Computed values

Q: What does a hydrogen-like model (on r2SCAN's band mass) give for an antimony atom occupying a titanium lattice site in cubic TiSrO₃ (remark: a hydrogen-like estimate)?
A: The defect's donor level, below the conduction-band bottom is 0.00 eV and the defect's deepest level, from the nearer band edge is 0.00 eV.

Task: estimate the r2SCAN meta-GGA result for the (010) face of lanthanum scandium gallium oxide (La₂ScGaO₆) [P2₁/c].
Answer: surface energy 1.26 J/m2

Q: What does r2SCAN+rVV10 give for K₂PtC₆N₆ [P3̄1m]?
A: The depth of the self-trapped hole's level is 0.84 eV and the hole self-trapping energy is 0.31 eV.

Task: estimate the r2SCAN, without spin-orbit coupling, over all directions result for strontium zirconium oxide (Sr₃Zr₂O₇) [I4/mmm].
Answer: electron effective mass 0.56 m_e